DFT results

We ran DFT (r2SCAN) on ordered Si0.5Ge0.5 in P-4m2 and found that its G_Hill is 62.77 GPa, its E_Hill is 151.0 GPa, its C11 is 176.9 GPa, its C12 is 24.73 GPa and its C13 is 52.95 GPa.
When Sc4ZrFe5 in P4/mmm is calculated with vdW-DF-cx+SOC, the calculated VBM–CBM gap is 0.00 eV.